Computed values

At the HSE06 on r2SCAN geometries level, an O atom (bonded to 1 In, 1 Ga and 2 Zn; 3.43 Å from the defect) at an O vacancy holding one H (charge -1; as H on metal; the missing O was bonded to 1 Ga and 2 Zn; nearest metals Zn at 1.3 Å, Zn at 1.6 Å, Ga at 1.7 Å, In at 3.1 Å and Zn at 3.5 Å) in low-density a-InGaZnO₄ (ρ = 5.24 g/cm³) (remark: such values missed their lab check; a learned potential made the glass; metals trap two of the electrons, and in HSE06 such forms are almost never as stable as charge +1) shows a ¹⁷O QCC (C_Q) of 2.67 MHz.
According to CCSD(T)//PBE0-D3(BJ), the gas-phase reaction LaEt3 → LaEt2 + Et (remark: not checked against measurements) has a BDE_298 of 259.1 kJ/mol.
According to ωB97X-D3(BJ), gaseous Si(nPr)(OMe) (name: methoxo(propyl)silicon) has a Hirshfeld charge on Si of 0.22 e, a Hirshfeld charge on the propyl ligand of -0.10 e and a charge on the MeO ligand from Hirshfeld population analysis of -0.13 e.
According to scalar-relativistic PBE0, the arsenic–zirconium neutral-atom pair in isolation (lowest-energy electronic solution found, vs. two non-interacting atoms) (remark: not checked against measurements) has an interaction energy ΔE_int at 0.3 Å of 8389.9 eV, an interaction energy ΔE_int at 0.35 Å of 5664.2 eV, an interaction energy ΔE_int at 0.4 Å of 3915.5 eV, an interaction energy ΔE_int at 0.45 Å of 2809.0 eV, an interaction energy ΔE_int at 0.5 Å of 2084.8 eV and an interaction energy ΔE_int at 0.6 Å of 1115.6 eV.
According to LDA on r2SCAN+rVV10 geometries, a free-standing (101) film of 5 cation layers cut from tetragonal (P42/nmc) Hf0.5Zr0.5O2 (indexed on a 3.6 × 3.6 × 5.2 Å cell, Hf and Zr in alternate planes, at +1.5% biaxial strain, bare) (remark: not checked against measurements; it may have no barrier to the lower form; only metastable) has a surface energy γ (mean of both faces, relative to the equally strained crystal) of 1.50 J m-2, an E_rel (ref. bulk m-phase, P21/c, at zero strain) of 543.0 meV per cation and a vacuum level difference between the polar faces (positive minus negative) of -0.08 eV.
At the ωB97M-V//ωB97X-D3(BJ) level, the gas-phase ligand exchange Ni(CH2CHCH2)Cp + SiH3N(CH3)2 → Ni(N(CH3)2)Cp + SiH3CH2CHCH2 (remark: not checked against measurements) shows an activation enthalpy ΔH‡ at 298 K for the triplet pathway from isolated reactants of 106.5 kJ/mol.
At the r2SCAN+rVV10 level, the etch step (*Si)2(*SiF)SiF + HF(g) → (*Si)2SiF2 + *SiHF (HF breaking the Si-Si dimer bond; doped with As; As in place of a subsurface Si, two bonds from the site) on Si(100)-(2×1), with one F on each dimer atom (1.18 nm² cell) (remark: a state is metallic, and so sensitive to the k-mesh; for very heavy doping, and the dopant's effect is uncertain by about 0.1 eV) shows a product Si-F bond length (new bond) of 1.59 Å and a product Si-H bond length (new bond) of 1.47 Å.
According to ωB97M-V//ωB97X-D3(BJ), the gas-phase dissociative ionization e⁻ + HOCH2CH2OH → CH2CH2OH⁺ (rearranged) + OH + 2 e⁻ (parent molecule: ethylene glycol) has a 0 K thermochemical threshold energy of 10.33 eV.
At the HSE06 on r2SCAN geometries level, a Ga atom (neighbours O at 1.82, 1.85, 1.86 and 1.91 Å; nearest metal Zn at 3.13 Å; 4.74 Å from the defect) at an O vacancy holding one H (charge 0; as H on metal; the missing O was bonded to 2 In and 1 Ga; nearest metals In at 1.7 Å, In at 2.0 Å, Ga at 2.2 Å, Zn at 3.4 Å and Zn at 3.5 Å) in amorphous oxide with a metal composition of In:Ga:Zn = 1:3:2 (remark: a learned potential made the glass; this form is never the stable one in HSE06) shows a s-orbital spin population in the atom's PAW sphere of 0.002 electrons, a p-orbital spin population in the atom's PAW sphere of 0.002 electrons and a d-orbital spin population in the atom's PAW sphere of 0.001 electrons.
At the rev-vdW-DF2 level, adsorbed CHNH on the Si termination of C49-TiSi₂(021) (indexed with a < c < b) shows a net QTAIM charge on the adsorbate of -0.82 e, a work function change upon adsorption at one adsorbate per 1.36 nm² of -0.46 eV and a highest harmonic vibrational frequency of the adsorbate of 3336 cm-1.
According to DFT (PBEsol), 12.5 cat.% Ge-doped tetragonal ZrO₂ (P42/nmc), dopants filling adjacent cation planes in turn normal to the polar-phase c axis (no external stress, supercell composition Zr₂₈Ge₄O₆₄) (remark: not checked against measurements) has an average ion-clamped dielectric constant ε∞ of 5.45.
According to HSE06//r2SCAN+rVV10, an originally pristine β-phase Si₃N₄(101̄0) surface that has adsorbed 1.5 HF per square nanometer (lateral cell area of 1.32 nm²) (remark: a rebuilt layer, which a real surface needn't reach) has a ΔE_vac vs. the unmodified surface (referenced to the potential deep in the slab) of -0.33 eV.
At the a mean-field microkinetic model on r2SCAN+rVV10//rev-vdW-DF2 (worse than guessing on published processes) level, the three-pulse thermal ALD process for Al₃Ta with TaBr₅ first, Al(CH₃)₃ second and H₂ third on Al-terminated Al₃Ta(110) (doses: 10 Pa for 2 s then 100 Pa for 10 s then 100 Pa for 10 s, with 5 s purges) (remark: this model missed its lab check; saturation is unsure, as dense layers rebuild the surface; no growth of Al3Ta; that may be false, as this functional puts deposition too far uphill; not yet steady) shows a net Al gain per ALD cycle at a substrate temperature of 100 °C of -0.033 atoms/nm² and a net Ta gain per ALD cycle at a substrate temperature of 100 °C of 0.019 atoms/nm².
At the transition-state theory on rev-vdW-DF2//r2SCAN+rVV10 level, the reaction O-H* + MoOCl4 → O-MoOCl3* + HCl on amorphous TiO₂ with 4.1 OH/nm² (1.46 nm² periodic slab, gas held at 10 Pa) (remark: not checked against measurements; one patch of a glass that a learned potential made; with estimated vibrations) shows an Arrhenius desorption energy E_des of the gaseous product, T = 250 °C of 0.37 eV and a base-10 logarithm of the product desorption rate constant in s⁻¹ at 250 °C of 12.4.
At the PBEsol ΔSCF on r2SCAN+rVV10 geometries level, a surface Mo atom (bonded to H and 10 Mo, and to Si of the adsorbate; level with the adsorbate-free surface's top heavy atom; one of 2 alike) beside intact adsorbed SiH2Cl2 on bare Mo(110) (coverage 0.89 per nm²) (remark: its lab check passed, but had no case like this; at best metastable, as a reacted form is lower) shows a Mo 3d5/2 binding energy (referenced to the Fermi level, calibrated to one measured line) of 227.63 eV and a Mo 3d5/2 relative binding energy (substrate line set to zero) of -0.26 eV.
At the ωB97M-V//ωB97X-D3(BJ) level, the gas-phase dissociative ionization e⁻ + BeMe2 → BeMe + CH3⁺ + 2 e⁻ (remark: not checked against measurements) shows a 0 K thermochemical threshold energy of 13.88 eV.